Computed values

r2SCAN, harmonic gives rhombohedral SrAl$_2$Sb$_2$O$_7$ (R32) a lowest Γ-point optical phonon frequency (r2SCAN, negative if imaginary) of 53 cm⁻¹, a r2SCAN wavenumber of the highest optical mode at Γ excluding the non-analytical term of 981 cm⁻¹, a r2SCAN frequency of the softest cell-doubling mode (imaginary shown as negative) of 33 cm⁻¹, a most negative vibrational frequency with the r2SCAN meta-GGA (0 if all frequencies are real) of 0 cm⁻¹, an ω$_{max}$ (r2SCAN) of 1006 cm⁻¹ and a mode-averaged phonon frequency ω$_{avg}$ from the r2SCAN meta-GGA of 380 cm⁻¹.